First-principles data

According to r2SCAN+D3, rock-salt LaN in Fm3̄m has a unit cell dimension a of 5.287 Å. Experimentally, LaN (Fm-3m) has a = 5.28 Å (rock-salt).